r2SCAN meta-GGA predicts that NbZr4Mg3N8 (space group R-3m, rhombohedral) has a formation energy from the elements of -1.59 eV per atom. r2SCAN meta-GGA gives Ru4Zr3Sc (space group R-3m, rhombohedral) a formation energy from the elements of -0.75 eV per atom. r2SCAN+rVV10 gives silicon(IV) oxide (space group C2/m, monoclinic) a formation energy from the elements of -3.02 eV per atom. Experimentally, SiO2 (alpha quartz, P3121) has a formation enthalpy of -910.94 kJ/mol. r2SCAN meta-GGA predicts that BeZr4SiB6 (space group Pmm2, orthorhombic) has a formation energy from the elements of -0.89 eV per atom. r2SCAN meta-GGA predicts that AlYTeO6 (space group P-31c, trigonal) has a formation energy from the elements of -2.60 eV per atom. r2SCAN meta-GGA predicts that MgSb2 (space group I4_122, tetragonal) has a formation energy from the elements of -0.26 eV per atom. r2SCAN meta-GGA predicts that UKS3 (space group Cmcm, orthorhombic) has a formation energy from the elements of -1.64 eV per atom. r2SCAN meta-GGA predicts that SnIn8O8 (space group Fm-3m, cubic) has a formation energy from the elements of -1.28 eV per atom.